Compound & Case & Functional & Remark & Result \\
\hline
amorphous In-Ga-Zn oxide (In:Ga:Zn = 2:1:3) & O atom (bonded to 1 In, 2 Ga and 1 Zn; 3.05 Å from the defect) at an O vacancy (charge 0; the missing O was bonded to 3 In; nearest metals In at 1.9 Å, In at 2.0 Å, In at 2.6 Å, Ga at 2.7 Å and Ga at 3.2 Å) & r2SCAN & not checked against measurements; a learned potential made the glass; with the core hole its sign may differ & initial-state O 1s binding-energy shift (relative to its element's mean in the defect-free film) 0.42 eV; initial-state O 1s binding-energy shift (relative to the same atom without the defect) 0.12 eV \\
a-InGaZnO (In:Ga:Zn = 1:1:2) & O atom (bonded to 1 In, 1 Ga and 1 Zn; 3.62 Å from the defect) at an O vacancy with one H 3.1 Å away (charge -1; as H on metal; the missing O was bonded to 2 Ga and 1 Zn; the metals nearest to the vacant site are In at 1.8 Å, Zn at 2.1 Å, Ga at 2.7 Å, In at 3.0 Å and Ga at 3.1 Å) & r2SCAN & not checked against measurements; a learned potential made the glass; it may ionize in a larger cell; metals trap two of the electrons, and in HSE06 such forms are almost never as stable as charge +1; without the cell's charged background, about 0.2 eV higher per unit of positive charge; with the core hole its sign may differ & initial-state O 1s binding-energy shift (relative to its element's mean in the defect-free film) -0.90 eV; initial-state O 1s binding-energy shift (relative to the same atom without the defect) -0.20 eV \\
a-In-Ga-O (cation ratio In:Ga = 3:1) & O atom (bonded to 4 In; 2.83 Å from the defect) at an O vacancy (charge 0; the missing O was bonded to 2 In and 2 Ga; nearest metals Ga at 1.5 Å, Ga at 1.7 Å, In at 2.5 Å, In at 2.7 Å and In at 3.6 Å) & r2SCAN & not checked against measurements; a learned potential made the glass; with the core hole its sign may differ & initial-state O 1s binding-energy shift (relative to its element's mean in the defect-free film) 0.03 eV; initial-state O 1s binding-energy shift (relative to the same atom without the defect) -0.04 eV \\
a-InGaZnO (In:Ga:Zn = 2:1:2) & O atom (bonded to 2 In and 1 Ga; 3.26 Å from the defect) at interstitial H (charge -1; as a hydroxyl; nearest metals In at 2.6 Å, In at 2.7 Å, Ga at 2.7 Å, In at 2.8 Å and In at 3.0 Å) & r2SCAN & not checked against measurements; a learned potential made the glass; it may ionize in a larger cell; metals trap two of the electrons, and in HSE06 such forms are almost never as stable as charge +1; includes a lasting rearrangement of the glass; without the cell's charged background, about 0.2 eV higher per unit of positive charge; with the core hole its sign may differ & initial-state O 1s binding-energy shift (relative to its element's mean in the defect-free film) -0.14 eV; initial-state O 1s binding-energy shift (relative to the same atom without the defect) 0.11 eV \\
amorphous In-Zn oxide (In:Zn = 1:1) & O atom (bonded to 3 In and 1 Zn; 3.19 Å from the defect) at interstitial H (charge +1; as a hydroxyl; nearest metals In at 2.4 Å, Zn at 2.4 Å, In at 2.7 Å, Zn at 2.7 Å and In at 2.7 Å) & r2SCAN & not checked against measurements; a learned potential made the glass; without the cell's charged background, about 0.2 eV higher per unit of positive charge; with the core hole its sign may differ & initial-state O 1s binding-energy shift (relative to its element's mean in the defect-free film) 0.39 eV; initial-state O 1s binding-energy shift (relative to the same atom without the defect) 0.21 eV \\
a-In-Zn-O (cation ratio In:Zn = 2:1) & O atom (neighbours In at 2.07 Å (which has 5 O), In at 2.08 Å (6 O), In at 2.14 Å (6 O), Zn at 2.20 Å (5 O)), non-defective cell, melt-quench realization 8 & r2SCAN & not checked against measurements; a learned potential made the glass & initial-state O 1s binding-energy shift (relative to its element's mean in the defect-free film) -0.61 eV \\
amorphous Ga-Zn oxide (Ga:Zn = 2:1) & O atom (bonded to 2 Ga and 1 Zn; to 3 Ga and 1 Zn without the defect; 2.64 Å from the defect) at an O vacancy (charge +2; the missing O was bonded to 2 Ga and 2 Zn; nearest metals Ga at 2.2 Å, Zn at 2.4 Å, Ga at 2.4 Å, Zn at 2.7 Å and Zn at 2.8 Å) & r2SCAN & not checked against measurements; a learned potential made the glass; without the cell's charged background, about 0.2 eV higher per unit of positive charge; with the core hole its sign may differ & initial-state O 1s binding-energy shift (relative to its element's mean in the defect-free film) -0.04 eV; initial-state O 1s binding-energy shift (relative to the same atom without the defect) -0.26 eV \\
a-In-Ga-O (cation ratio In:Ga = 1:2) & O atom (bonded to 1 In and 2 Ga; 2.63 Å from the defect) at interstitial H (charge -1; as H on metal; nearest metals Ga at 1.5 Å, In at 2.7 Å, Ga at 2.8 Å, Ga at 3.5 Å and Ga at 3.6 Å) & r2SCAN & not checked against measurements; a learned potential made the glass; usually not the lowest form at this charge; includes a lasting rearrangement of the glass; without the cell's charged background, about 0.2 eV higher per unit of positive charge; with the core hole its sign may differ & initial-state O 1s binding-energy shift (relative to its element's mean in the defect-free film) -0.24 eV; initial-state O 1s binding-energy shift (relative to the same atom without the defect) 0.16 eV \\
a-Ga-Zn-O (cation ratio Ga:Zn = 5:1) & O atom (bonded to 3 Ga; 2.79 Å from the defect) at an O vacancy (charge 0; the missing O was bonded to 3 Ga and 1 Zn; nearest metals Ga at 1.4 Å, Ga at 1.8 Å, Zn at 2.6 Å, Ga at 2.8 Å and Ga at 3.5 Å) & r2SCAN & not checked against measurements; a learned potential made the glass; includes a lasting rearrangement of the glass; with the core hole its sign may differ & initial-state O 1s binding-energy shift (relative to its element's mean in the defect-free film) 0.26 eV; initial-state O 1s binding-energy shift (relative to the same atom without the defect) 0.15 eV \\
a-InGaZnO (In:Ga:Zn = 1:3:6) & O atom (bonded to 1 In and 2 Ga; 2.80 Å from the defect) at interstitial H (charge -1; as a hydroxyl; nearest metals Zn at 2.4 Å, Zn at 2.4 Å, Ga at 2.6 Å, In at 2.7 Å and Ga at 3.0 Å) & r2SCAN & not checked against measurements; a learned potential made the glass; metals trap two of the electrons, and in HSE06 such forms are almost never as stable as charge +1; includes a lasting rearrangement of the glass; without the cell's charged background, about 0.2 eV higher per unit of positive charge; with the core hole its sign may differ & initial-state O 1s binding-energy shift (relative to its element's mean in the defect-free film) -0.17 eV; initial-state O 1s binding-energy shift (relative to the same atom without the defect) -0.54 eV \\
a-In-Ga-O (cation ratio In:Ga = 2:1) & O atom (bonded to 2 In and 1 Ga; 3.85 Å from the defect) at interstitial H (charge -1; as a hydroxyl; nearest metals Ga at 2.4 Å, In at 2.5 Å, In at 2.7 Å, In at 2.9 Å and In at 3.0 Å) & r2SCAN & not checked against measurements; a learned potential made the glass; the structure isn't a minimum in HSE06; it may ionize in a larger cell; metals trap two of the electrons, and in HSE06 such forms are almost never as stable as charge +1; without the cell's charged background, about 0.2 eV higher per unit of positive charge; with the core hole its sign may differ & initial-state O 1s binding-energy shift (relative to its element's mean in the defect-free film) -0.07 eV; initial-state O 1s binding-energy shift (relative to the same atom without the defect) -0.04 eV \\
amorphous In-Ga-Zn oxide (In:Ga:Zn = 5:1:6) & O atom (bonded to 1 In and 3 Zn; 3.78 Å from the defect) at an O vacancy holding one H (charge +1; as H on metal; the missing O was bonded to 2 In and 2 Zn; nearest metals Zn at 1.7 Å, In at 2.0 Å, In at 2.6 Å, Zn at 2.8 Å and Zn at 3.0 Å) & r2SCAN & not checked against measurements; a learned potential made the glass; without the cell's charged background, about 0.2 eV higher per unit of positive charge; with the core hole its sign may differ & initial-state O 1s binding-energy shift (relative to its element's mean in the defect-free film) 0.38 eV; initial-state O 1s binding-energy shift (relative to the same atom without the defect) 0.20 eV \\